MoP (space group P-6m2), Cl trapped at a vacancy of Mo by RPBE on rescaled r2SCAN geometries (remark: not checked against measurements) -> log10 of the vacancies per host atom needed to trap half of the Cl (100 °C) -47.9, log10 of the vacancies per host atom needed to trap half of the Cl (400 °C) -27.0, log10 of the vacancies per host atom needed to trap half of the Cl (800 °C) -17.4